optB88-vdW on rev-vdW-DF2 geometries predicts that an ordered monolayer of the carboxylic acid C7H6O2 (R-COOH → RCOO* + ½ H2, R = phenyl) on adsorbate-free Cu(110) surface (grafting density 4.46 molecules/nm², 2 per simulation cell) (remark: this kind of calculation missed its lab check; such changes were mostly too negative; noisy by about 0.05 eV; a thicker slab binds a little more weakly) has a change in work function on coating of -0.50 eV.